- AgBiOSe (P4/nmm): SevenNet-l3i5 (machine-learned potential) lowest optical phonon at the zone centre (negative if imaginary) 18.02 cm⁻¹
- ClNi2PSb2 (P2_1): PET-OMat-S (machine-learned potential) lowest optical phonon at the zone centre (negative if imaginary) 43.93 cm⁻¹
- MoNi3Co2 (P-6m2): MACE-MPA-0 (machine-learned potential) lowest optical phonon at the zone centre (negative if imaginary) 67.77 cm⁻¹
- AsBiHg3Na2Rb (P3m1): PET-MAD-S 1.6 (machine-learned potential) lowest optical phonon at the zone centre (negative if imaginary) 19.32 cm⁻¹
- Pt3CuSn6 (R-3m): PET-OMat-S (machine-learned potential) lowest optical phonon at the zone centre (negative if imaginary) 34.89 cm⁻¹
- NiSi2 (Fm-3m), -0.75% (001) biaxial strain: r²SCAN lowest optical phonon at the zone centre (negative if imaginary) 319.6 cm⁻¹
- C12H16Cl4N2O6Pt (P-1), at p = 4 GPa: r2SCAN+D3(BJ) lowest optical phonon at the zone centre (negative if imaginary) 57.46 cm⁻¹
- InSc2Zn5 (Amm2): MACE-MPA-0 (machine-learned potential) lowest optical phonon at the zone centre (negative if imaginary) 51.01 cm⁻¹
- Li2RaTiSe4 (I-42m): GGA-PBEsol lowest optical phonon at the zone centre (negative if imaginary) 54.19 cm⁻¹, mean electronic relative permittivity 6.213, long-wavelength refractive index (mean over directions) 2.493
- Ni2Pd5 (C2/m): MACE-MPA-0 (machine-learned potential) lowest optical phonon at the zone centre (negative if imaginary) 91.97 cm⁻¹
- AgIn2Pt3 (P4/mmm): PET-OMAD-S (machine-learned potential) lowest optical phonon at the zone centre (negative if imaginary) 53.73 cm⁻¹
- HfTi2B4 (Immm): r²SCAN lowest optical phonon at the zone centre (negative if imaginary) 209.4 cm⁻¹